Calculated properties

At the r2SCAN+rVV10 level, a surface O atom (bonded to H and 2 Al, and to Al of the adsorbate; donating 2 H bonds to O; 0.1 Å above the adsorbate-free surface's top heavy atom) beside intact adsorbed AlH3(NMe3) on hydroxylated α-Al2O3 (0001) facet with bridge-bonded OH at a surface concentration of 15.3/nm² (at a coverage of 0.73/nm²) shows an O–H bond length of 0.98 Å, a smallest bond length d(O–Al) of 1.89 Å, an O-Al bond length (max) of 2.10 Å, a bond length between surface O and adsorbate Al of 1.99 Å and a shortest H···acceptor distance for H-bonds donated to O of 2.01 Å.